Calculated properties

r2SCAN ΔSCF on r2SCAN+rVV10 geometries gives a surface Al atom (bonded to 3 N and F; 1.8 Å below the adsorbate-free surface's top heavy atom; one of 2 alike) beside intact adsorbed NH3 on AlN(0001) with 3/4 ML of F (1 ML = one per top-layer Al atom) (coverage 1.00 × 10¹⁴ cm⁻²) (remark: its lab check passed, but had no case like this; the slab has an unscreened polarization field; a bond of the surface opens) a final-state contribution to the Al 2p3/2 core-level shift relative to the substrate peak of 0.30 eV.